First-principles data

Ti2InC (R3m) was studied in r2SCAN meta-GGA, where its electronic DOS at the Fermi energy equals 0.28 per eV per atom.
Pt4AgAu4 (I4/mmm) was studied in r2SCAN meta-GGA, where its 5d-projected local density of states at the Fermi level per eV per platinum atom equals 0.86, its 4d-projected local density of states at the Fermi level per eV per silver atom equals 0.065 and its 5d-projected local density of states at the Fermi level per eV per gold atom equals 0.19.
Ni3MoTe4 (P-43m, #215) was studied in r2SCAN meta-GGA, where its volume-specific absorption cross-section σ_abs/V of a small sphere in H₂O (400–700 nm) equals 18 μm²/μm³ and its volume-specific absorption cross-section σ_abs/V of a small sphere in H₂O (700–1350 nm) equals 4.3 μm²/μm³.
Within r2SCAN+rVV10, Na2UTi2Te6 (C2/m, #12) is found to have a U local moment of 2.31 μB and a Ti local moment of 0.90 μB.
Within HSE06 hybrid DFT, AgPuTeSe (C2/m, #12) is found to have a calculated minimum vertical gap between the valence and conduction bands of 1.94 eV.
BaRhIn2 (Cmcm, #63) was studied in r2SCAN meta-GGA, where its bulk modulus B0 equals 47 GPa.
C15H15Cl2N3O4 (P-1) was studied in r2SCAN+rVV10, where its number of electrons in occupied 2p states per N atom equals 3.6, its DOS-weighted average of E − E_VBM over occupied N 2p states equals -4.27 eV, its number of electrons in occupied 3p states per Cl atom equals 5.1 and its DOS-weighted average of E − E_VBM over occupied Cl 3p states equals -3.30 eV.
Within r2SCAN meta-GGA, Ta4Nb3Mo2 (P-1, #2) is found to have a calculated band gap of 0.0 eV.